Simulation summary

crystal; system; theory; remark; result
gaseous SeMe(OtBu); name: (tert-butoxo)(methyl)selenium; binary-encounter-Bethe (BEB) theory on Hartree-Fock orbitals with an ωB97M-V threshold; not checked against measurements; "ionization rate constant Kiz for Maxwellian electrons at Te = 2 eV 6.2e-16 m³/s; ionization rate constant Kiz for Maxwellian electrons at Te = 3 eV 4.2e-15 m³/s; ionization rate constant Kiz for Maxwellian electrons at Te = 5 eV 2.5e-14 m³/s; ionization rate constant Kiz for Maxwellian electrons at Te = 10 eV 1.3e-13 m³/s"
amorphous SiO2 with 2.1 OSiMe3 and 2.1 OH per nm²; "F atom (bonded to Hf; one of 4 alike) of intact adsorbed HfF4, coverage 0.69 per nm²"; r2SCAN on r2SCAN+rVV10 geometries; "one small patch, and a learned potential made the glass; the surface is metastable, as it has a lower form"; "ground-state partial charge on F from Bader analysis -0.74 e; Bader charge on F in the core-hole state, including the charge of the hole 0.02 e; change in adsorbate Bader electron population from the ground state to the core-hole state (overestimates electron transfer) 0.10; range of initial-state F 1s core-level shifts among like atoms (max − min) 0.24 eV"
Si dangling bond back-bonded to three Si atoms near the HfO2/Si(001) interface; 0.7 Å into the Si from interface 2, the lower (001) face of Si against HfO2, total charge 0, reaction: Si-F + H2O → Si-OH + HF; RPBE; "one path at one site in one model; an end point may not be fully relaxed; the path dips below its start; the path dips below its end; not checked against measurements"; total-energy change from initial to final state 0.24 eV
interfacial N dangling bond backed by three Ga, with F added, in Al2O3/GaN(0001); 1.3 Å from the Al2O3/N-face GaN(000-1) interface (interface 2), on the GaN side; DFT-r2SCAN; "one site in one model; the site was built around H, so may be tight; a lower structure may be missing; not checked against measurements"; "F binding energy at fixed charge state q = 0 (free-atom reference, positive = bound) 2.44 eV; binding energy with respect to free atomic fluorine (positive if favorable) for a Fermi level at the GaN valence band edge 2.44 eV"
cleavage of the Si–Ge bond by aqueous F⁻ in the SiH2(GeH3)-GeH3 cluster model of SiGe; no added explicit waters, c(etchant) = 1 mol dm⁻³, via an associative pathway; ωB97M-V/C-PCM//B3LYP-D4; "this method missed its lab check; no saddle was found, so a constrained structure stands in for it; with so few waters the separated reactants lie too high, so the etchant seems too reactive"; "Gibbs free energy change at 25 °C from the separated reactants to transition state 1 (Si-F bond-forming step) 21.7 kJ/mol; Gibbs free energy of TS2 (Si–Ge bond cleavage) relative to the separated reactants at 25 °C -10.2 kJ/mol"
a Ge vacancy near the interface of HfO2 on Ge(001); 3.2 Å into the Ge from interface 1, the upper (001) face of Ge against HfO2, at a site bonded to 4 Ge; DFT-HSE06; one site in one model; "net spin magnetic moment in charge state +1 1 μB; shortest Ge-Ge distance across the vacancy in charge state +1 3.34 Å; largest local magnetic moment by Hirshfeld analysis, on Ge, charge state +1 0.20 μB"
Ge dangling bond back-bonded to three Ge atoms near the GeO2/Ge(001) interface; 0.9 Å into the Ge from interface 1, total charge 0, reaction: Ge-F + H2O → Ge-OH + HF; DFT-r2SCAN; "one path at one site in one model; not checked against measurements"; total-energy change from initial to final state 0.22 eV
polar orthorhombic (Pca21) ZrO2 with Al on 6.25% of the cation sites and W on 3.12% of the cation sites; zero pressure, single Zr29Al2WO64 SQS realization, uniform (no nucleation or domain walls) switching through the tetragonal phase; DFT-r2SCAN; "not checked against measurements; the tetragonal structure is distorted"; "ΔEsw (switching barrier) 24.7 meV per formula unit; energy of the switched state relative to the initial state, with the dopant sites unchanged 14.2 meV per formula unit; switched charge density along c divided by two (Ps) 40.8 μC cm⁻²"